Computed values

According to r2SCAN shifted to the HSE06 gap, Na<sub>4</sub>Pm<sub>3</sub>TbS<sub>8</sub> [#166] (remark: 4f levels left out) has a direct-transition absorption onset at α = 1 × 10⁴ cm⁻¹ of 3.73 eV, a computed energy difference ΔE (absorption onset minus band gap) of 0.64 eV, a direct-transition absorption onset at α = 10 × 10⁴ cm⁻¹ of 3.81 eV, a direct optical absorption coefficient α at λ = 589 nm of 0.00 per μm and a photovoltaic efficiency limit of a 0.5 μm film from direct optical transitions of 0.5 %.